DFT results

We ran r2SCAN+rVV10 on the reaction O-H* + SiH2Me2 → O-SiHMe2* + H2 (first ligand exchange) on hydroxylated monoclinic HfO2(-111), with 2.3 terminal OH and 2.3 bridging OH per nm² (1.31 nm² cell) (remark: other bonds change too) and found that its product bond length r(Si–O) for the newly formed bond is 1.66 angstrom.